- monoclinic HfO2 (P21/c), Ca on Hf's site next to interstitial Cu, charge +2, spin 1/2, about C1 symmetry, nucleus: Hf with 7 O at 2.05 to 2.21 Å, 3.54 Å from the atom with the most spin, mean of 2 alike: PBEsol on HSE06 geometries (remark: the isotropic part lacks core polarization) isotropic hyperfine coupling constant of ¹⁷⁷Hf -8.86 MHz, ¹⁷⁷Hf dipolar HFC A_dip (A∥ = A_iso + 2A_dip) 0.38 MHz